First-principles data

HfPd5Cu2 (space group I4/mmm)
functional: DFT-r2SCAN
volume: 14.5 Å³/atom

B-V2O5 (space group C2/c), Hf substituting for V, 25% Hf
functional: GW (G₀W₀@r2SCAN)
calculated gap between filled and empty levels: 1.591 eV

Au5Cu (space group P4/mmm)
functional: DFT-PBEsol
volume: 16.1 Å³/atom

Sc3NiZn2 (space group P4/mmm), (110) surface, 4.6 Å film
functional: PBEsol+DMFT
largest lasting moment of a d shell in the paramagnet: 0.045 μB
largest instantaneous moment of a d shell: 1.018 μB
mass enhancement of the quasiparticles: 1.014

InTlF₃ (space group I4/mmm, no. 139)
functional: r2SCAN+rVV10
hole mass (harmonic mean over directions): 2.821 m_e

Pb₄Th₅ (space group P6₃/mcm, no. 193), cadmium incorporated on the lead sublattice (CdPb) (8-fold site), 1 out of 16
functional: r2SCAN+SOC
remark: doubtful: it includes the strain energy of another functional's geometry
substitution energy: 0.85 eV

PbCN₂ (space group Pnma, no. 62), isolated sheet, 1 ML
functional: TPSS
calculated band gap: 2.33 eV

AgTeO₃ (space group P2₁/m, no. 11), bromine incorporated on the tellurium sublattice (BrTe) (6-fold site), 1 out of 8
functional: DFT-r2SCAN
lattice constant a: 5.501 Å
lattice constant b: 7.505 Å
lattice constant c: 7.002 Å
mean distance from the doped site to its 6 nearest neighbours: 2.094 Å
change in volume per atom: 1.339 %